{"formula": "BaMoO3", "sg": "R-3m", "case": "neutral Mo vacancy (site 1 of 2), 30-atom cell", "xc": "AM05", "remark": "doubtful", "net magnetic moment of the simulation cell (spin only) [Bohr magnetons]": 2.332}
{"formula": "OsCrTlO6", "sg": "P312", "case": "Cr_i^× center, 27-atom cell", "xc": "LDA", "remark": "doubtful: the moment doesn't fit the electron count, so bands are partly filled on this k-mesh", "net magnetic moment of the simulation cell (spin only) [Bohr magnetons]": 8.852, "highest spin moment of any atom [Bohr magnetons]": 2.540}
{"formula": "Cr2MnSrO8", "sg": "P-3", "case": "Mo_Cr center, 1 in 6", "xc": "PBEsol", "remark": "not the ground state", "net magnetic moment of the simulation cell (spin only) [Bohr magnetons]": 15, "highest spin moment of any atom [Bohr magnetons]": 3.777}
{"formula": "TiHf3S5Se3", "case": "V_Se^× center (site 1 of 3) in a sheet, 36-atom cell", "xc": "r2SCAN", "remark": "doubtful", "net magnetic moment of the simulation cell (spin only) [Bohr magnetons]": 2}
{"formula": "Al4CdP4Se", "sg": "R3m", "case": "V_Al^× center (site 4 of 4), 40-atom cell", "xc": "r2SCAN+D3(BJ)-ATM", "net magnetic moment of the simulation cell (spin only) [Bohr magnetons]": 1, "highest spin moment of any atom [Bohr magnetons]": 0.168}
{"formula": "AlGa7As7Sb", "sg": "R3m", "case": "V_Ga^× center (site 4 of 7), 48-atom cell", "xc": "r2SCAN", "remark": "doubtful", "net magnetic moment of the simulation cell (spin only) [Bohr magnetons]": 0.250, "highest spin moment of any atom [Bohr magnetons]": 0.049}
{"formula": "tetragonal silver indium sulfide", "case": "Zr_In center, 12.5% Zr", "xc": "EV93", "net magnetic moment of the simulation cell (spin only) [Bohr magnetons]": 0.910, "highest spin moment of any atom [Bohr magnetons]": 0.480}
{"formula": "γ-gallium selenide", "case": "Zn_Se center (site 2 of 2), 1 in 14", "xc": "TASK", "net magnetic moment of the simulation cell (spin only) [Bohr magnetons]": 1.996, "highest spin moment of any atom [Bohr magnetons]": 0.248}
{"formula": "tausonite (strontium titanate)", "case": "Ca_Ti center, 1 in 8", "xc": "PBEsol", "remark": "doubtful: the moment doesn't fit the electron count, so bands are partly filled on this k-mesh", "net magnetic moment of the simulation cell (spin only) [Bohr magnetons]": 1.259, "highest spin moment of any atom [Bohr magnetons]": 0.091}
{"formula": "Mg2CdZn3Te6", "sg": "P1", "case": "In substituting for Mg (site 2 of 2), 1 in 4", "xc": "r2SCAN", "remark": "doubtful", "net magnetic moment of the simulation cell (spin only) [Bohr magnetons]": 0.333, "highest spin moment of any atom [Bohr magnetons]": 0.079}
{"formula": "Sr2CoReO6", "sg": "I4/m", "case": "neutral O vacancy (6-fold site), 30-atom cell", "xc": "PBEsol", "remark": "doubtful", "net magnetic moment of the simulation cell (spin only) [Bohr magnetons]": 4, "highest spin moment of any atom [Bohr magnetons]": 2.239}
{"formula": "Mn2CdBr6", "case": "S_Br center in a sheet, 1 in 24", "xc": "PBEsol", "net magnetic moment of the simulation cell (spin only) [Bohr magnetons]": 39, "highest spin moment of any atom [Bohr magnetons]": 4.477}
{"formula": "ordered Sn0.2Si0.8", "sg": "Imma", "case": "Si_i^× center, 50-atom cell", "xc": "r2SCAN+rVV10", "remark": "doubtful", "net magnetic moment of the simulation cell (spin only) [Bohr magnetons]": 0.492, "highest spin moment of any atom [Bohr magnetons]": 0.098}
{"formula": "InGaAl2O6", "sg": "R3m", "case": "Pb substituting for In, 1 in 4", "xc": "PBEsol", "remark": "doubtful", "net magnetic moment of the simulation cell (spin only) [Bohr magnetons]": 0.125, "highest spin moment of any atom [Bohr magnetons]": 0.025}
{"formula": "CoK5PoO2", "sg": "P4/mmm", "case": "Bi_Po center, 1 in 4", "xc": "PBEsol", "net magnetic moment of the simulation cell (spin only) [Bohr magnetons]": 9, "highest spin moment of any atom [Bohr magnetons]": 1.762}
{"formula": "CuAu-I-type MnPt", "case": "W_Pt center, 1 in 16", "xc": "r2SCAN", "net magnetic moment of the simulation cell (spin only) [Bohr magnetons]": 0.088}